Calculated properties

Q: What does transition-state theory on r2SCAN+rVV10 give for the reaction C4H9S* → C4H9* + S* at a full inhibitor layer of butanethiol (bound by BuSH → C4H9S* + ½ H2; 5.6 per nm²) on clean Cu(110) surface (1.08 nm² of surface per supercell) (remark: this method missed its lab check on layers' densities and losses; a surface atom is also pulled from its site; other bonds change too; the product can fall back, so it assumes a further step that takes 1 s; the products may lie far above their lowest places; with estimated vibrations)?
A: The log₁₀ of the net reaction rate per surface site (s⁻¹) at 150 °C, side reactions ignored is -2.0, the log₁₀ of the net reaction rate per surface site (s⁻¹) at 250 °C, side reactions ignored is -1.6, the log₁₀ of the net reaction rate per surface site (s⁻¹) at 350 °C, side reactions ignored is -1.4 and the log₁₀ of the net reaction rate per surface site (s⁻¹) at 450 °C, side reactions ignored is -1.2.

Task: estimate the transition-state theory on optB88-vdW//r2SCAN+rVV10 result for the reaction O-[C3H9Si]* + Si(NCO)4 → O-Si(NCO)3* + [C3H9Si]NCO at a full inhibitor layer of (dimethylamino)trimethylsilane (bound by SiMe3(NMe2) + H* → SiC3H9* + C2H7N; 2.8 per nm²), less one molecule per cell, on amorphous SiO2 with 4.1 OH per nm² (1.45 nm² cell, gas at 10 Pa) (remark: not checked against measurements; one patch of a glass that a learned potential made; the slab has a lower form; with estimated vibrations).
Answer: log₁₀ of the net reaction rate per surface site (s⁻¹) at 150 °C, side reactions ignored -19.7, log₁₀ of the net reaction rate per surface site (s⁻¹) at 250 °C, side reactions ignored -16.4 and log₁₀ of the net reaction rate per surface site (s⁻¹) at 350 °C, side reactions ignored -14.2

Q: What does transition-state theory on r2SCAN+rVV10 give for the reaction O-[C3H9Si]* + Y(MeCp)3 → O-Y(MeCp)2* + [C3H9Si]MeCp (Y(MeCp)3 = tris(methylcyclopentadienyl)yttrium) at a full inhibitor layer of (dimethylamino)trimethylsilane (bound by SiMe3(NMe2) + H* → SiC3H9* + C2H7N; 2.5 per nm²), less one molecule per cell, on amorphous HfO2 surface bearing 6.7 OH groups per nm² (supercell area 1.19 nm², p_gas = 10 Pa) (remark: not checked against measurements; a higher saddle may lie on the way; a spectator ligand has slipped on or left its metal; one patch of a glass that a learned potential made; with estimated vibrations)?
A: The log₁₀ of the net reaction rate per surface site (s⁻¹) at 150 °C, side reactions ignored is -33.6, the log₁₀ of the net reaction rate per surface site (s⁻¹) at 250 °C, side reactions ignored is -27.8 and the log₁₀ of the net reaction rate per surface site (s⁻¹) at 350 °C, side reactions ignored is -23.9.

Task: estimate the transition-state theory on rev-vdW-DF2//r2SCAN+rVV10 result for the reaction WOCl4 → WOCl3* + Cl* at a full inhibitor layer of butanethiol (bound by BuSH → C4H9S* + ½ H2; 5.6 per nm²), less one molecule per cell, on pristine (100) surface of TiN (supercell area 1.78 nm², p_gas = 10 Pa) (remark: not checked against measurements; a product has no bond to the surface, and might desorb; other bonds change too; the adsorbed precursor is ionized, so this holds only at about one per cell; the inhibitors move aside, over an unknown barrier; the product can fall back, so it assumes a further step that takes 1 s; the reference layer relaxed to a lower form; the top may be a constrained point on the way into the layer; with estimated vibrations).
Answer: log₁₀ of the net reaction rate per surface site (s⁻¹) at 250 °C, side reactions ignored -12.6, log₁₀ of the net reaction rate per surface site (s⁻¹) at 400 °C, side reactions ignored -12.9 and log₁₀ of the net reaction rate per surface site (s⁻¹) at 550 °C, side reactions ignored -13.2

Q: What does transition-state theory on optB88-vdW//r2SCAN+rVV10 give for the reaction HfCp(NMe2)3 → Hf(NMe2)3* + C5H5* (HfCp(NMe2)3 = (cyclopentadienyl)tris(dimethylamido)hafnium) on Ru(0001) with O adatoms occupying 25% of the hcp hollow sites in a (2×2) array (supercell area 1.01 nm², p_gas = 10 Pa) (remark: r2SCAN+rVV10 missed its lab check on sticking probabilities; crowded by its periodic images; from a constrained structure, not a true saddle; the adsorbed molecule has a nearly broken bond; the product can fall back, so it assumes a further step that takes 1 s; with estimated vibrations)?
A: The log₁₀ of the net reaction rate per surface site (s⁻¹) at 150 °C, side reactions ignored is 4.1, the log₁₀ of the net reaction rate per surface site (s⁻¹) at 250 °C, side reactions ignored is 4.1, the log₁₀ of the net reaction rate per surface site (s⁻¹) at 350 °C, side reactions ignored is 1.7 and the log₁₀ of the net reaction rate per surface site (s⁻¹) at 450 °C, side reactions ignored is -1.1.

Q: What does transition-state theory on rev-vdW-DF2//r2SCAN+rVV10 give for the reaction [C6H6N]* + HfCl4 → Cl* + [C6H6N]HfCl3* at a full inhibitor layer of aniline (bound by aniline → C6H6N* + ½ H2; 2.7 per nm²) on clean W(110) surface (supercell area 1.48 nm², p_gas = 10 Pa) (remark: not checked against measurements; from a constrained structure, not a true saddle; the product can fall back, so it assumes a further step that takes 1 s; with estimated vibrations)?
A: The log₁₀ of the net reaction rate per surface site (s⁻¹) at 150 °C, side reactions ignored is -3.3, the log₁₀ of the net reaction rate per surface site (s⁻¹) at 250 °C, side reactions ignored is -5.4 and the log₁₀ of the net reaction rate per surface site (s⁻¹) at 350 °C, side reactions ignored is -6.7.

Q: What does transition-state theory on rev-vdW-DF2//r2SCAN+rVV10 give for the reaction Ru(EtCp)2 → C14H17Ru* + H* (by C-H scission; Ru(EtCp)2 = bis(ethylcyclopentadienyl)ruthenium) at a full inhibitor layer of acetic acid (bound by AcOH + OH* → C2H3O2* + H2O; 4.1 per nm²) on amorphous MoO3 with 4.1 OH/nm² (model of the native oxide on Mo) (supercell area 1.46 nm², p_gas = 10 Pa) (remark: not checked against measurements; a structure isn't fully relaxed; its electronic state is in doubt; one patch of a glass that a learned potential made; other bonds change too; the product can fall back, so it assumes a further step that takes 1 s; the reference layer relaxed to a lower form; with estimated vibrations)?
A: The log₁₀ of the net reaction rate per surface site (s⁻¹) at 150 °C, side reactions ignored is -14.6, the log₁₀ of the net reaction rate per surface site (s⁻¹) at 250 °C, side reactions ignored is -14.5 and the log₁₀ of the net reaction rate per surface site (s⁻¹) at 350 °C, side reactions ignored is -14.3.